* PdNiSi2 [Pmc21]: HSE06 volume 13.2 Å³ per atom
* Tl3Sr2BaS3Cl3 [Cm]: r2SCAN+rVV10 hole mass (harmonic mean over directions) 0.907 m_e, highest zone-centre vibration of the computed cell 225.1 cm⁻¹, energy of mixing from SrTlSCl and BaTlSCl in the R3m structure -1.118 meV/atom
* RbLi2BiBr6 [R-3]: AM05 formation energy -1.55 eV per atom
* CuRhYSi2 [I-4m2]: r2SCAN formation energy -0.86 eV per atom
* Pt2Ti2GeSi [R3m]: rSCAN electron effective mass 0.57 electron masses
* trigonal GeSb4Te7, +1.5% axial strain along [11-20] at fixed cross-section: r2SCAN+rVV10 (remark: without LO-TO splitting) highest zone-center phonon 172 cm⁻¹
* Cs5H3F2 [C2/m], +2.4% biaxial strain parallel to (001): PBEsol lowest optical phonon at the zone centre (negative if imaginary) 31.53 cm⁻¹, mean electronic relative permittivity 2.872, long-wavelength refractive index (mean over directions) 1.695
* YAg2KCl6 [R-3], lattice parameters set to KAg2BiCl6 values: PBEsol calculated band gap 3.04 eV
* KAsF4 [C2]: LDA electron effective mass 1.77 electron masses
* Na2ThBr3Cl3 [P31m]: HSE06+D3(BJ) calculated band gap 5.84 eV
* HfCrC [P3m1]: MACE-MPA-0 (machine-learned potential) (remark: without LO-TO splitting) highest zone-center phonon 473 cm⁻¹
* NbCs3O4 [Imm2]: M06-HF calculated smallest direct gap 10.69 eV
* MnBa2O3 [Immm], lattice parameters set to Sr2MnO3 values: HSEsol magnetic moment 0.52 μB per atom
* ordered Mg0.5Zn0.5O [Pmmn], +0.75% biaxial strain parallel to (100): PBEsol on HSE06 bands+SOC electron mobility at 300 K (mean over directions) 235.0 cm²/(V s), electron mobility at 300 K (in the strained plane, on average) 248.9 cm²/(V s), electron mobility at 300 K (normal to the strained plane) 207.2 cm²/(V s)
* InZr6Si [Pm-3]: r2SCAN formation energy -0.31 eV per atom
* ordered Sn0.5Ge0.5 [P3m1]: HSE06 volume 28.8 Å³ per atom
* Bi2YLa [R-3m], +0.5% biaxial strain parallel to (10-10): r2SCAN+SOC volume 34.2 Å³ per atom
* CGe2Si7 [R3m]: PET-OMat-S (machine-learned potential) lowest optical phonon at the zone centre (negative if imaginary) 66.56 cm⁻¹
* Ga8PAs3Sb4 [R3m]: r2SCAN volume 25.4 Å³ per atom
* AlGa3P3As [Pmm2]: r2SCAN+D3(BJ)-ATM calculated band gap 1.69 eV
* PbCdGeO4 [Pmc21], +1.6% biaxial strain parallel to (100): AM05 density of states within about 0.4 eV of the Fermi level 0.129 states/eV per atom
* AlCuSe2 [P42/m], +1.5% biaxial strain parallel to (001): MACE-MPA-0 (machine-learned potential) lowest optical phonon at the zone centre (negative if imaginary) 12.35 cm⁻¹
* Hg2MoWO8 [C2]: HSE06+BSE binding energy of the lowest direct exciton 0.674 eV, refractive index at 589 nm with excitons 2.353
* Mg2Zn4Se4STe [P1]: r2SCAN lattice constant a 6.670 Å, lattice constant b 7.089 Å, lattice constant c 7.104 Å, density 4.478 g/cm³, mean distance to the nearest neighbour 2.445 Å
* CdLiSBr [P3m1]: LDA volume 23.9 Å³ per atom
* AuGaS2 [I-42d]: BEEF-vdW volume 22.3 Å³ per atom
* NaCuS [P63/mmc]: r2SCAN (remark: without LO-TO splitting) highest zone-center phonon 271 cm⁻¹
* Al3BP3Sb [P3m1]: TPSS (remark: doubtful: it includes the strain energy of another functional's geometry) formation energy -0.12 eV per atom
* Ta2TiSi2 [P4/mbm]: PET-MAD-S 1.6 (machine-learned potential) volume 15.3 Å³ per atom
* Cu3Si [Pmmm]: r2SCAN phonon-limited resistivity at 300 K 7.3 μΩ cm; vs experiment: Cu3Si (phase not stated): resistivity = 53 μΩ cm (film, 293 K)
* CdScLaHg [F-43m]: PET-OMat-S (machine-learned potential) longitudinal speed of sound in a polycrystal 2.992 km/s, transverse speed of sound in a polycrystal 1.246 km/s, elastic Debye temperature 140.6 K
* ScHfZr3 [Cm], +2.4% biaxial strain in the (001) plane: PET-OMat-S (machine-learned potential) lowest optical phonon at the zone centre (negative if imaginary) 80.01 cm⁻¹